Calculated properties

DFT (r2SCAN) gives a neutral Sc-on-Mg antisite (site 1 of 2) in Mg3Sc4Hf (space group P4/mmm) (32-atom cell) a D(E) averaged from about 0.4 eV below to about 0.4 eV above EF of 1.055 states/eV per atom.